Calculated properties

isolated Ne⁰–Rh⁰ atom pair, lowest-energy electronic state found by scalar-relativistic r2SCAN -> HOMO energy at 0.5 Å -5.00 eV, HOMO energy at 0.6 Å -4.84 eV, HOMO energy at 0.7 Å -4.94 eV, HOMO energy at 0.8 Å -4.41 eV, HOMO energy at 0.9 Å -3.97 eV, HOMO energy at 1 Å -3.89 eV
the reaction SiBrI2* → SiI2* + Br* on Si-terminated C49-TiSi2(021) (axes a < c < b) by RPBE//rev-vdW-DF2 (remark: not checked against measurements; the surface itself rearranges; an adsorbate has partly split) -> surface reaction energy ΔE, each adsorbate in its own cell -0.69 eV
a-InGaZnO4 (low density, 5.53 g/cc), O atom (bonded to 2 In, 1 Ga and 1 Zn at 1.88 to 2.26 Å), melt-quench model no. 5, without defects by r2SCAN with semicore states (remark: such values missed their lab check; a learned potential made the glass; the sign means little, as η is near 1) -> nuclear quadrupole coupling constant C_Q of ¹⁷O 2.97 MHz
(101)-oriented α-cristobalite SiO2 with a single-silanol surface concentration of 4.9 × 10¹⁴ cm⁻², I atom (bonded to Hf; one of 4 alike) of intact adsorbed HfI4, adsorbed at an areal density of 0.61/nm² by r2SCAN ΔSCF on r2SCAN+rVV10 geometries (remark: its lab check passed, but had no case like this) -> I 3d5/2 core-electron binding energy (CEBE) from the adsorbate-free substrate's vacuum level on a scale anchored to one measured line 625.23 eV
wurtzite GaN:Ti with 12.5% cation-site substitution and 4.17% of cation sites vacant for charge compensation, relaxed lattice parameters and positions (zero stress), one Ga40Ti6N48 SQS, no configurational averaging by r2SCAN+rVV10 -> mean Bader charge on Ga atoms 1.67 e, mean Bader charge on Ti atoms 2.03 e, mean Bader charge on N atoms -1.65 e
an O vacancy near the interface of amorphous Al2O3 on bixbyite In2O3(001), 1.9 Å into the amorphous Al2O3 from interface 2, at a site bonded to 3 Al, Fermi level at the VBM of bixbyite In2O3, against O2 molecules by HISS (remark: one site in one model; a lower structure may be missing; not checked against measurements) -> E^f (q = +2) -3.99 eV
HCOO-covered Ru(0001), lateral cell area: 1.02 nm² by RPBE//rev-vdW-DF2 (remark: lies above a mixture of thinner and denser layers in rev-vdW-DF2) -> mean formation energy per adsorbate at 2.9 per nm², referenced to H2O(g), CH4(g) and H2(g) 1.57 eV, mean formation energy per adsorbate at 3.9 per nm², referenced to H2O(g), CH4(g) and H2(g) 1.59 eV
gas-phase dissociative ionization e⁻ + SiMeCl → SiCl + CH3⁺ + 2 e⁻ by CCSD(T)//ωB97X-D3(BJ) (remark: not checked against measurements) -> thermochemical threshold E_th(0 K) 12.91 eV